First-principles data

Task: estimate the r2SCAN+rVV10 result for the reaction PH3(g) → PH2* + H* (dissociative adsorption; PH2 goes to the In atom and H to the As atom) at two bonded surface atoms (bare In and bare As) on clean (110) face of InAs (1.57 nm² surface cell).
Answer: P-In distance at the transition state (a bond that the reaction forms) 2.58 Å, H-As distance at the transition state (a bond that the reaction forms) 1.73 Å, P-H distance at the transition state (a bond that the reaction breaks) 1.84 Å and lower bound on the transition state's imaginary frequency 812 cm-1